First-principles data

- 4H-SiC [P63mc], vacancy of C next to a vacancy of Si, 4H polytype, charge -3, spin 1/2, on the hexagonal site of C and the quasi-cubic site of Si, about Cs symmetry, nucleus: C with 4 Si at 1.87 to 1.91 Å, 1.87 Å from the atom with the most spin: DD-PBE0 on HSE06 geometries isotropic ¹³C hyperfine coupling a 8.22 MHz, axial ¹³C hyperfine coupling b (A∥ = a + 2b) 3.25 MHz, net spin on the atom (in its Voronoi cell) 0.033 electrons